DFT results

MACE-MPA-0 (machine-learned potential) predicts that MgLi5 (space group P-62m) has a formation energy per atom of -0.02 eV atom⁻¹.
r2SCAN+D3(BJ)-ATM predicts that tetragonal V3O (space group I-42m, no. 121) has a mean atomic volume of 11.1 Å3/atom.